| crystal | case | theory | remark | soft-mode frequency along the a axis [cm⁻¹] | ω_soft (E ∥ b) [cm⁻¹] | soft TO mode frequency for E ∥ c [cm⁻¹] | fractional soft-mode contribution to ε_ion along a | relative weight of the soft mode in the phonon part of the permittivity (E ∥ b) | soft-mode dielectric strength normalised to the sum over all polar phonons (E ∥ c) |
|---|---|---|---|---|---|---|---|---|---|
| perovskite BaZrO3 | (001) film at -2% biaxial strain, space group I4/mcm, pseudocubic axes a ≤ b | r²SCAN+rVV10 | this method missed its lab check; r2SCAN+rVV10 missed a lab check of how strain shifts anatase's soft mode | 136 | 136 | 138 | 0.32 | 0.32 | 0.54 |